{"formula": "Cs2HgPdF6", "sg": "Fm-3m, cubic", "xc": "DFT (r2SCAN)", "rigidity modulus [GPa]": 23, "modulus of elasticity in tension [GPa]": 61}
{"formula": "CaNiGa3", "sg": "Pm-3m, cubic", "xc": "DFT (r2SCAN)", "rigidity modulus [GPa]": 32, "modulus of elasticity in tension [GPa]": 84}
{"formula": "MgCoGe", "sg": "P4/nmm, tetragonal", "xc": "DFT (r2SCAN)", "rigidity modulus [GPa]": 57, "modulus of elasticity in tension [GPa]": 142}
{"formula": "Re6OsPt", "sg": "P-6m2, hexagonal", "xc": "DFT (PBEsol)", "rigidity modulus [GPa]": 215, "modulus of elasticity in tension [GPa]": 543}
{"formula": "MoBO3", "sg": "Cmcm, orthorhombic", "xc": "r2SCAN+U", "rigidity modulus [GPa]": 56, "modulus of elasticity in tension [GPa]": 152}
{"formula": "MgIn3SnP5", "sg": "Cm, monoclinic", "xc": "r2SCAN+rVV10", "rigidity modulus [GPa]": 31, "modulus of elasticity in tension [GPa]": 81}
{"formula": "Bi7ScMo6O30", "sg": "R-3, rhombohedral", "xc": "r2SCAN+U", "rigidity modulus [GPa]": 32, "modulus of elasticity in tension [GPa]": 78}
{"formula": "Sr3PbSeS3", "sg": "P4/nmm", "xc": "r2SCAN+rVV10", "rigidity modulus [GPa]": 33, "modulus of elasticity in tension [GPa]": 82}
{"formula": "NaSnBi3", "sg": "R3m, rhombohedral", "xc": "r2SCAN+rVV10", "rigidity modulus [GPa]": 16, "modulus of elasticity in tension [GPa]": 40}
{"formula": "lutetium scandium oxide", "sg": "R-3, rhombohedral", "xc": "DFT (r2SCAN)", "rigidity modulus [GPa]": 81, "modulus of elasticity in tension [GPa]": 210}
{"formula": "Lu3ZnAs3Te", "sg": "I-43m, cubic", "xc": "DFT (r2SCAN)", "rigidity modulus [GPa]": 38, "modulus of elasticity in tension [GPa]": 93}
{"formula": "CdAu2SnSe4", "sg": "C2/c, monoclinic", "xc": "DFT (r2SCAN)", "rigidity modulus [GPa]": 10, "modulus of elasticity in tension [GPa]": 28}
{"formula": "CoNiBe6", "sg": "Fm-3m, cubic", "xc": "DFT (r2SCAN)", "rigidity modulus [GPa]": 74, "modulus of elasticity in tension [GPa]": 191}
{"formula": "AuAlTe2", "sg": "I-42d, tetragonal", "xc": "r2SCAN+rVV10", "rigidity modulus [GPa]": 20, "modulus of elasticity in tension [GPa]": 54}
{"formula": "Ge5S6", "sg": "C2/m", "xc": "r2SCAN+D4", "rigidity modulus [GPa]": 15, "modulus of elasticity in tension [GPa]": 36}
{"formula": "Zn4W4Mo3N14", "sg": "P-6m2, hexagonal", "xc": "DFT (r2SCAN)", "rigidity modulus [GPa]": 145, "modulus of elasticity in tension [GPa]": 375}